DFT results

cubic IrCoNbMg [#216], 193Ir Mössbauer spectrum by r2SCAN meta-GGA -> isomer shift against Ir metal (Ir) 1.66 mm/s
CaIrIn2Al2 [Pmma], 193Ir Mössbauer spectrum by r2SCAN meta-GGA -> isomer shift against Ir metal (Ir) 0.26 mm/s
rhombohedral Al2IrBa2 [#166], 193Ir Mössbauer spectrum by r2SCAN meta-GGA -> isomer shift against Ir metal (Ir) 0.69 mm/s
cubic Sn4Ir4La3 [#217], 193Ir Mössbauer spectrum by r2SCAN meta-GGA -> isomer shift against Ir metal (Ir) -0.60 mm/s
TaMn4Ir [F-43m], 193Ir Mössbauer spectrum by r2SCAN meta-GGA -> isomer shift against Ir metal (Ir) 0.20 mm/s
rhombohedral Ir2RhZr4 [#166], 193Ir Mössbauer spectrum by r2SCAN meta-GGA -> isomer shift against Ir metal (Ir) 2.40 mm/s
cubic PtIrMgSc [#216], 193Ir Mössbauer spectrum by r2SCAN meta-GGA -> isomer shift against Ir metal (Ir) 0.54 mm/s, quadrupole splitting (Ir) 0.00 mm/s
Y4IrPd3 [Pmm2], 193Ir Mössbauer spectrum by r2SCAN meta-GGA -> isomer shift against Ir metal (Ir) 2.11 mm/s